Calculated properties

According to SevenNet-l3i5 (machine-learned potential), VAu5 (P2/m) (ε_biax = +0.75% in the (001) plane) has a maximum zone-centre vibrational frequency of the computational cell of 168.4 cm-1, a strain-induced change in total energy of 0.472 meV atom⁻¹ and a mean in-plane stress σ∥ (positive = tensile) of 0.556 GPa.